Relaxed structures from a DFT study of these cases:
- Zr in place of one Mo atom in the top plane of the Mo(100) surface
- Zr in place of one Mo atom 1.4 Å below the Mo(100) surface
- Zr in place of one Mo atom 3.0 Å below the Mo(100) surface
- Zr in place of one Mo atom 4.6 Å below the Mo(100) surface

They can include metastable forms, forms that only their symmetry keeps from distorting, and reference structures, such as a clean host or a free molecule. Many lattices were held, and may come from another functional. Learned potentials proposed many of the starting structures, and made any amorphous part.

A slab (55 Mo and 1 Zr atoms), relaxed in rev-vdW-DF2 with the first 16 atoms held:
56
Lattice="8.9059 0 0 0 8.9059 0 0 0 22.9" pbc="T T F"
Mo 2.227 0 5.5
Mo 6.679 0 5.5
Mo 0 2.227 5.5
Mo 4.453 2.227 5.5
Mo 2.227 4.453 5.5
Mo 6.679 4.453 5.5
Mo 0 6.679 5.5
Mo 4.453 6.679 5.5
Mo 0 0 7.074
Mo 4.453 0 7.074
Mo 2.227 2.227 7.074
Mo 6.679 2.227 7.074
Mo 0 4.453 7.074
Mo 4.453 4.453 7.074
Mo 2.227 6.679 7.074
Mo 6.679 6.679 7.074
Mo 2.227 0.002 8.626
Mo 6.679 0.001 8.626
Mo 0 2.225 8.623
Mo 4.453 2.226 8.636
Mo 2.227 4.456 8.623
Mo 6.679 4.455 8.623
Mo 0 6.678 8.63
Mo 4.453 6.68 8.634
Mo 2.227 2.227 10.209
Mo 6.678 2.227 10.209
Mo 0 4.452 10.213
Mo 4.453 4.457 10.204
Mo 2.231 6.679 10.204
Mo 6.675 6.678 10.204
Mo 0 8.901 10.215
Mo 4.453 8.904 10.195
Mo 2.22 0.001 11.776
Mo 6.685 0.001 11.776
Mo 0 2.229 11.77
Mo 4.453 2.231 11.796
Mo 2.224 4.458 11.765
Mo 6.681 4.458 11.765
Mo 0 6.667 11.771
Mo 4.453 6.672 11.812
Mo 4.453 8.892 13.321
Mo 2.214 2.256 13.366
Mo 6.691 2.256 13.366
Mo 0 4.438 13.392
Mo 4.453 4.441 13.373
Mo 2.208 6.681 13.366
Mo 6.697 6.682 13.366
Mo -0.001 8.882 13.385
Mo 2.282 0.229 14.806
Mo 6.627 0.23 14.807
Mo 4.449 1.966 14.837
Mo 8.904 2.025 14.8
Mo 2.267 4.568 14.763
Mo 6.645 4.568 14.763
Mo 8.902 6.554 14.775
Zr 4.449 6.68 15.154

A slab (55 Mo and 1 Zr atoms), relaxed in rev-vdW-DF2 with the first 16 atoms held:
56
Lattice="8.9059 0 0 0 8.9059 0 0 0 22.9" pbc="T T F"
Mo 2.227 0 5.5
Mo 6.679 0 5.5
Mo 0 2.227 5.5
Mo 4.453 2.227 5.5
Mo 2.227 4.453 5.5
Mo 6.679 4.453 5.5
Mo 0 6.679 5.5
Mo 4.453 6.679 5.5
Mo 0 0 7.074
Mo 4.453 0 7.074
Mo 2.227 2.227 7.074
Mo 6.679 2.227 7.074
Mo 0 4.453 7.074
Mo 4.453 4.453 7.074
Mo 2.227 6.679 7.074
Mo 6.679 6.679 7.074
Mo 2.229 0.004 8.614
Mo 6.681 0 8.625
Mo 0.003 2.226 8.624
Mo 4.449 2.224 8.614
Mo 2.227 4.45 8.623
Mo 6.68 4.452 8.631
Mo 0.001 6.679 8.631
Mo 4.453 6.677 8.624
Mo 0 0.003 10.214
Mo 2.225 2.228 10.231
Mo 6.679 2.227 10.213
Mo 0 4.453 10.207
Mo 4.45 4.453 10.214
Mo 2.226 6.68 10.214
Mo 6.68 6.679 10.201
Mo 4.455 8.904 10.215
Mo 4.457 2.216 11.744
Mo 2.237 8.902 11.744
Mo 8.893 2.225 11.776
Mo 2.229 4.465 11.774
Mo 6.68 4.468 11.786
Mo 4.464 6.674 11.77
Mo 8.891 6.679 11.786
Mo 6.684 8.894 11.771
Mo 6.647 2.216 13.328
Mo 2.238 6.711 13.329
Mo 4.451 0.001 13.415
Mo 0.007 4.449 13.365
Mo 4.464 4.411 13.385
Mo 6.646 6.71 13.369
Mo 0.042 8.894 13.384
Zr 2.221 2.232 13.522
Mo 6.93 0.018 14.833
Mo 4.633 2.123 14.818
Mo 4.438 6.431 14.831
Mo 2.329 8.725 14.818
Mo 8.547 2.223 14.881
Mo 6.846 4.636 14.853
Mo 2.227 4.809 14.879
Mo 8.71 6.525 14.854

A slab (55 Mo and 1 Zr atoms), relaxed in rev-vdW-DF2 with the first 16 atoms held:
56
Lattice="8.9059 0 0 0 8.9059 0 0 0 22.9" pbc="T T F"
Mo 2.227 0 5.5
Mo 6.679 0 5.5
Mo 0 2.227 5.5
Mo 4.453 2.227 5.5
Mo 2.227 4.453 5.5
Mo 6.679 4.453 5.5
Mo 0 6.679 5.5
Mo 4.453 6.679 5.5
Mo 0 0 7.074
Mo 4.453 0 7.074
Mo 2.227 2.227 7.074
Mo 6.679 2.227 7.074
Mo 0 4.453 7.074
Mo 4.453 4.453 7.074
Mo 2.227 6.679 7.074
Mo 6.679 6.679 7.074
Mo 2.227 0 8.628
Mo 6.682 0 8.644
Mo 0 2.223 8.629
Mo 4.448 2.223 8.629
Mo 2.228 4.453 8.642
Mo 6.682 4.453 8.628
Mo 0 6.682 8.63
Mo 4.448 6.683 8.629
Mo 0.011 0 10.22
Mo 4.441 0 10.219
Mo 2.225 2.215 10.218
Mo 6.678 2.185 10.194
Mo 0.042 4.453 10.191
Mo 4.411 4.453 10.19
Mo 2.225 6.69 10.218
Mo 6.678 6.721 10.194
Mo 2.225 0 11.786
Mo 6.685 0 11.799
Mo 0.002 2.216 11.794
Mo 4.439 2.216 11.792
Mo 2.231 4.453 11.793
Zr 6.685 4.453 11.81
Mo 0.002 6.69 11.795
Mo 4.439 6.69 11.792
Mo 0.023 0 13.401
Mo 4.463 0 13.39
Mo 2.208 2.217 13.39
Mo 6.666 2.192 13.432
Mo 0.058 4.453 13.424
Mo 4.434 4.453 13.422
Mo 2.208 6.689 13.39
Mo 6.666 6.714 13.431
Mo 2.421 0 14.825
Mo 6.867 0 14.842
Mo 4.244 2.219 14.832
Mo 8.729 2.221 14.838
Mo 2.401 4.453 14.835
Mo 4.243 6.689 14.832
Mo 8.729 6.684 14.838
Mo 6.912 4.452 14.864

A slab (55 Mo and 1 Zr atoms), relaxed in rev-vdW-DF2 with the first 16 atoms held:
56
Lattice="8.9059 0 0 0 8.9059 0 0 0 22.9" pbc="T T F"
Mo 2.227 0 5.5
Mo 6.679 0 5.5
Mo 0 2.227 5.5
Mo 4.453 2.227 5.5
Mo 2.227 4.453 5.5
Mo 6.679 4.453 5.5
Mo 0 6.679 5.5
Mo 4.453 6.679 5.5
Mo 0 0 7.074
Mo 4.453 0 7.074
Mo 2.227 2.227 7.074
Mo 6.679 2.227 7.074
Mo 0 4.453 7.074
Mo 4.453 4.453 7.074
Mo 2.227 6.679 7.074
Mo 6.679 6.679 7.074
Mo 2.264 0 8.619
Mo 6.647 0 8.616
Mo 4.451 2.235 8.633
Mo 8.904 2.262 8.616
Mo 2.237 4.453 8.634
Mo 6.673 4.453 8.633
Mo 8.904 6.643 8.616
Mo 4.451 6.671 8.632
Zr -0.001 0 10.237
Mo 4.454 0 10.224
Mo 2.238 2.24 10.225
Mo 6.665 2.239 10.227
Mo -0.001 4.453 10.225
Mo 4.454 4.453 10.223
Mo 2.238 6.666 10.225
Mo 6.665 6.667 10.227
Mo 2.275 0 11.818
Mo 6.644 0 11.822
Mo 4.446 2.238 11.794
Mo 8.901 2.269 11.822
Mo 2.241 4.453 11.794
Mo 6.673 4.453 11.796
Mo 8.901 6.637 11.821
Mo 4.446 6.668 11.794
Mo 0.026 0 13.415
Mo 4.469 0 13.386
Mo 2.205 2.229 13.401
Mo 6.649 2.229 13.399
Mo 0.022 4.453 13.39
Mo 4.473 4.453 13.395
Mo 2.205 6.677 13.401
Mo 6.649 6.677 13.399
Mo 4.239 2.223 14.833
Mo 2.435 4.453 14.831
Mo 6.896 4.453 14.838
Mo 4.239 6.682 14.833
Mo 2.448 0 14.85
Mo 6.918 0.001 14.853
Mo 8.667 2.225 14.854
Mo 8.668 6.682 14.854
